First-principles data

Formula & Space group & System & Theory & Remark & EA [eV] \\
\hline
Sn2Se3 & Pnma & (010) surface, 4.0 Å film & LDA & - & 3.94 \\
In2Al3P2As3 & C2 & (100) surface, 13.6 Å film & PBEsol & - & 3.73 \\
Mg2Zn3S4Se & Cm & (010) surface, 5.9 Å film & r²SCAN & - & 3.06 \\
trigonal InMnCsCl6 & P312, #149 & (11-20)-oriented surface, film thickness 6.5 Å & PBEsol & - & 4.22 \\
monoclinic Pb3MgS3Se & Cm, #8 & (010)-oriented surface, film thickness 8.2 Å & HISS & - & 3.04 \\
tetragonal GeSc2Te4 & I-4m2, #119 & (100)-oriented surface, film thickness 5.8 Å & LDA & - & 4.50 \\
orthorhombic HfSr2Te4 & Pbam, #55 & (100)-oriented surface, film thickness 8.2 Å & r²SCAN & - & 3.41 \\
tetragonal BiMgBaH & P4/nmm, #129 & (100)-oriented surface, film thickness 7.1 Å & HSE06 & - & 2.57 \\
Ba5Sb4 & Cmce & (001) surface, 13.5 Å film & LDA & - & 1.45 \\
Rb2MgCdF6 & Fm-3m & (110) surface, 11.9 Å film & r²SCAN & - & 3.79 \\
monoclinic Sn3Ge4 & C2/m, #12 & (001)-oriented surface, H-terminated 12.8 Å slab & HISS & doubtful: this k-mesh is coarse for a metal & 3.70 \\
GaAl3P2Sb2 & Cm & (010) surface, 10.3 Å film & TM & - & 4.38 \\
tetragonal Hg3SnS4 & I-42m, #121 & (100)-oriented surface, film thickness 15.0 Å & HSE06 & - & 4.09 \\
BeHg4Te5 & - & (010) film, about 9 Å thick (on the ordered crystal's own axes) & PBEsol & - & 4.12 \\
WMo2SSe5 & Cm & sheet, 2 layers & rev-vdW-DF2 & doubtful & 4.37 \\
triclinic RuVO3 & P-1, #2 & (010)-oriented surface, film thickness 4.2 Å & r²SCAN & - & 5.05 \\
monoclinic Ti2ZrHfSe8 & C2/m, #12 & isolated sheet, number of layers: 1 & r²SCAN+D3(BJ) & - & 5.40 \\
Cu2SnBr6 & R-3 & sheet, 1 layer & HSE06+D3 & - & 4.96 \\
rhombohedral Th2S2SeH2 & R-3m, #166 & isolated sheet, 2 layers thick & HSE06+D3(BJ) & - & 4.23 \\
monoclinic VNaF4 & P2_1/c, #14 & (001)-oriented surface, film thickness 7.3 Å & HISS & - & 2.73 \\
monoclinic BaS2 & C2/c, #15 & (010)-oriented surface, film thickness 9.4 Å & PBEsol & - & 2.65 \\
tetragonal Cu2SrSiS4 & I-42m, #121 & (100)-oriented surface, film thickness 12.3 Å & HSE03 & - & 3.08 \\
tetragonal SnGe2 & I4_1/amd, #141 & (001)-oriented surface, H-terminated 9.0 Å slab & HSE06 & - & 3.81 \\
monoclinic Al2In3N3P2 & Cm, #8 & (010)-oriented surface, film thickness 5.4 Å & r²SCAN & - & 4.27 \\